DFT results

When the (010) monoclinic hafnia surface (7.7 Å thick layer) is calculated with PBE (remark: doubtful: it includes the strain energy of another functional's geometry), the surface energy is 2.61 J/m2.